DFT results

When Sc₃Cu₂ (space group P4/mbm) is calculated with r2SCAN, the Sc 3d electron count per atom (filled states) is 1.9, the E_F-referenced center of mass of the occupied Sc 3d partial DOS is -1.41 eV, the Cu 3d electron count per atom (filled states) is 9.7 and the E_F-referenced center of mass of the occupied Cu 3d partial DOS is -3.42 eV.
We ran r2SCAN+U on CuMg₂F₆ (space group P4₂/mnm) and found that its Cu 3d electron count per atom (filled states) is 9.1, its occupied Cu 3d band centre relative to the VBM is -2.96 eV, its F 2p electron count per atom (filled states) is 5.8 and its occupied F 2p band centre relative to the VBM is -3.02 eV.
When NaLiCuH₃ (space group P2₁/m) is calculated with r2SCAN, the Cu 3d electron count per atom (filled states) is 9.8, the occupied Cu 3d band centre relative to the VBM is -2.16 eV, the H 1s electron count per atom (filled states) is 1.5 and the occupied H 1s band centre relative to the VBM is -3.47 eV.
We ran r2SCAN+rVV10 on BaCaMgSbP (space group Cmc2₁) and found that its Ba 5p electron count per atom (filled states) is 6.0, its occupied Ba 5p band centre relative to the VBM is -13.28 eV, its Sb 5s electron count per atom (filled states) is 1.8, its occupied Sb 5s band centre relative to the VBM is -8.39 eV, its Sb 5p electron count per atom (filled states) is 5.0 and its occupied Sb 5p band centre relative to the VBM is -1.44 eV.
When NiCu₄Au₂ (space group I4/mmm) is calculated with r2SCAN, the Ni 3d electron count per atom (filled states) is 9.0, the E_F-referenced center of mass of the occupied Ni 3d partial DOS is -1.26 eV, the Cu 3d electron count per atom (filled states) is 9.8, the E_F-referenced center of mass of the occupied Cu 3d partial DOS is -2.63 eV, the Au 5d electron count per atom (filled states) is 9.7 and the E_F-referenced center of mass of the occupied Au 5d partial DOS is -4.94 eV.
We ran r2SCAN+rVV10 on LiIBr5 (space group P-1) and found that its I 5p electron count per atom (filled states) is 4.3, its occupied I 5p band centre relative to the VBM is -3.59 eV, its Br 4p electron count per atom (filled states) is 5.3 and its occupied Br 4p band centre relative to the VBM is -1.77 eV.
We ran r2SCAN on Tb₃SbO₇ (space group Cmcm) and found that its Tb 5d electron count per atom (filled states) is 1.2, its occupied Tb 5d band centre relative to the VBM is -2.53 eV, its Sb 5s electron count per atom (filled states) is 0.7, its occupied Sb 5s band centre relative to the VBM is -8.00 eV, its Sb 5p electron count per atom (filled states) is 1.1 and its occupied Sb 5p band centre relative to the VBM is -4.75 eV.
We ran r2SCAN on VW₂Ir₃ (space group Pmmm) and found that its V 3d electron count per atom (filled states) is 3.8, its E_F-referenced center of mass of the occupied V 3d partial DOS is -1.95 eV, its W 5d electron count per atom (filled states) is 4.9, its E_F-referenced center of mass of the occupied W 5d partial DOS is -3.26 eV, its Ir 5d electron count per atom (filled states) is 7.9 and its E_F-referenced center of mass of the occupied Ir 5d partial DOS is -3.61 eV.
We ran r2SCAN+rVV10 on MgHg₂Se₃ (space group Imm2) and found that its Hg 5d electron count per atom (filled states) is 10, its occupied Hg 5d band centre relative to the VBM is -6.36 eV, its Se 4p electron count per atom (filled states) is 5.1 and its occupied Se 4p band centre relative to the VBM is -2.20 eV.
When La₂HfO₅ (space group Pnma) is calculated with r2SCAN, the La 5d electron count per atom (filled states) is 1.1, the occupied La 5d band centre relative to the VBM is -1.95 eV, the La 4f electron count per atom (filled states) is 0.2, the occupied La 4f band centre relative to the VBM is -0.93 eV, the Hf 5d electron count per atom (filled states) is 1.7 and the occupied Hf 5d band centre relative to the VBM is -2.62 eV.
We ran r2SCAN+U on LiMn₃(HPO₄)₂(PO₄) (space group C2/c) and found that its O 2p electron count per atom (filled states) is 5.1 and its occupied O 2p band centre relative to the VBM is -4.28 eV.
When La₂Y₃ScTe₆ (space group C2/m) is calculated with r2SCAN+rVV10, the Te 5s electron count per atom (filled states) is 1.6, the E_F-referenced center of mass of the occupied Te 5s partial DOS is -12.68 eV, the Te 5p electron count per atom (filled states) is 4.5 and the E_F-referenced center of mass of the occupied Te 5p partial DOS is -4.41 eV.
When LaMnAl₁₁O₁₉ (space group P6₃mc) is calculated with r2SCAN+U, the Al 3p electron count per atom (filled states) is 0.7, the occupied Al 3p band centre relative to the VBM is -5.25 eV, the O 2p electron count per atom (filled states) is 5.2 and the occupied O 2p band centre relative to the VBM is -4.10 eV.
We ran r2SCAN+rVV10 on La₈Ge₃AsTe₄ (space group R3̄m) and found that its La 5d electron count per atom (filled states) is 2.0, its La 4f electron count per atom (filled states) is 0.1, its E_F-referenced center of mass of the occupied La 4f partial DOS is -1.75 eV, its Ge 4s electron count per atom (filled states) is 1.4, its E_F-referenced center of mass of the occupied Ge 4s partial DOS is -7.48 eV and its Ge 4p electron count per atom (filled states) is 3.1.
We ran r2SCAN+rVV10 on ordered Cs₀.₅Li₀.₅CuCl₂ (space group I222) and found that its Cs 5p electron count per atom (filled states) is 6.0, its occupied Cs 5p band centre relative to the VBM is -7.87 eV, its Cu 3d electron count per atom (filled states) is 9.8, its occupied Cu 3d band centre relative to the VBM is -1.23 eV, its Cl 3p electron count per atom (filled states) is 5.7 and its occupied Cl 3p band centre relative to the VBM is -3.76 eV.
We ran r2SCAN+rVV10 on Tl₂CdBr₂F₂ (space group I4/mmm) and found that its Tl 6s electron count per atom (filled states) is 1.9, its occupied Tl 6s band centre relative to the VBM is -3.16 eV, its Tl 6p electron count per atom (filled states) is 0.6, its occupied Tl 6p band centre relative to the VBM is -2.68 eV, its Cd 4d electron count per atom (filled states) is 10 and its occupied Cd 4d band centre relative to the VBM is -7.19 eV.
We ran r2SCAN on Pd₆AuSb (space group P4/mmm) and found that its Pd 4d electron count per atom (filled states) is 9.4, its E_F-referenced center of mass of the occupied Pd 4d partial DOS is -2.51 eV, its Au 5d electron count per atom (filled states) is 9.7, its E_F-referenced center of mass of the occupied Au 5d partial DOS is -4.13 eV, its Sb 5s electron count per atom (filled states) is 1.6 and its E_F-referenced center of mass of the occupied Sb 5s partial DOS is -10.02 eV.
When Sc2Zn3In3 (space group Pm) is calculated with r2SCAN, the Sc 3d electron count per atom (filled states) is 2.2, the E_F-referenced center of mass of the occupied Sc 3d partial DOS is -1.81 eV, the Zn 3d electron count per atom (filled states) is 10, the E_F-referenced center of mass of the occupied Zn 3d partial DOS is -7.65 eV, the In 5s electron count per atom (filled states) is 1.3 and the E_F-referenced center of mass of the occupied In 5s partial DOS is -6.10 eV.
We ran r2SCAN on LaAg3P2S8 (space group C2/c) and found that its S 3p electron count per atom (filled states) is 4.6 and its occupied S 3p band centre relative to the VBM is -2.85 eV.
When LaNi₅Si₃ (space group Cmcm) is calculated with r2SCAN, the Si 3p electron count per atom (filled states) is 3.1 and the E_F-referenced center of mass of the occupied Si 3p partial DOS is -3.95 eV.
We ran r2SCAN on Zr2PdPt (space group Amm2) and found that its Zr 4d electron count per atom (filled states) is 2.9, its E_F-referenced center of mass of the occupied Zr 4d partial DOS is -2.56 eV, its Pd 4d electron count per atom (filled states) is 9.1, its E_F-referenced center of mass of the occupied Pd 4d partial DOS is -4.02 eV, its Pt 5d electron count per atom (filled states) is 8.8 and its E_F-referenced center of mass of the occupied Pt 5d partial DOS is -4.16 eV.
We ran r2SCAN on ScReGe₂ (space group Pbam) and found that its Sc 3d electron count per atom (filled states) is 1.9, its E_F-referenced center of mass of the occupied Sc 3d partial DOS is -2.45 eV, its Re 5d electron count per atom (filled states) is 6.2, its E_F-referenced center of mass of the occupied Re 5d partial DOS is -2.99 eV, its Ge 4s electron count per atom (filled states) is 1.4 and its E_F-referenced center of mass of the occupied Ge 4s partial DOS is -9.31 eV.
When NiPd₂Ge₄ (space group R3̄m) is calculated with r2SCAN, the Ni 3d electron count per atom (filled states) is 8.9, the E_F-referenced center of mass of the occupied Ni 3d partial DOS is -2.36 eV, the Pd 4d electron count per atom (filled states) is 9.2, the E_F-referenced center of mass of the occupied Pd 4d partial DOS is -3.98 eV, the Ge 4s electron count per atom (filled states) is 1.5 and the E_F-referenced center of mass of the occupied Ge 4s partial DOS is -8.73 eV.
When Zr₃FeIr₂Ga₂Al (space group Cm) is calculated with r2SCAN, the Ga 4s electron count per atom (filled states) is 1.2, the E_F-referenced center of mass of the occupied Ga 4s partial DOS is -6.92 eV, the Ga 4p electron count per atom (filled states) is 2.4, the E_F-referenced center of mass of the occupied Ga 4p partial DOS is -2.98 eV, the Al 3p electron count per atom (filled states) is 2.3 and the E_F-referenced center of mass of the occupied Al 3p partial DOS is -3.00 eV.